{"formula": "Cs₃Li₂CuSeS₂", "sg": "No. 11", "xc": "rev-vdW-DF2", "formation energy [eV per atom]": -1.1}
{"formula": "CaZn₃Al₂", "sg": "No. 191", "xc": "r2SCAN", "formation energy [eV per atom]": -0.3}
{"formula": "IrBe", "sg": "Pm-3m", "xc": "r2SCAN", "formation energy [eV per atom]": -0.6}
{"formula": "TlCd₂O₂(BO₃)", "sg": "No. 12", "xc": "r2SCAN", "formation energy [eV per atom]": -1.5}
{"formula": "Cr₄GaB₄", "sg": "No. 71", "xc": "r2SCAN", "formation energy [eV per atom]": -0.4}
{"formula": "W₃ReSi₈", "sg": "No. 65", "xc": "r2SCAN", "formation energy [eV per atom]": -0.3}
{"formula": "RhTi₃V₄S₁₄", "sg": "No. 143", "xc": "r2SCAN", "formation energy [eV per atom]": -1.2}
{"formula": "MgCdTe₂", "sg": "No. 65", "xc": "r2SCAN", "formation energy [eV per atom]": -0.8}
{"formula": "Nb₅Tl₂Te₂", "sg": "No. 123", "xc": "r²SCAN+rVV10", "formation energy [eV per atom]": -0.2}
{"formula": "Ca₂₃YPaW₇O₄₈", "sg": "No. 2", "xc": "r²SCANh", "formation energy [eV per atom]": -3.1}
{"formula": "Mg₂GaPN₄", "sg": "No. 31", "xc": "HSE06", "formation energy [eV per atom]": -0.9}
{"formula": "ZnAlBO₄", "sg": "No. 62", "xc": "HSE06", "formation energy [eV per atom]": -2.5}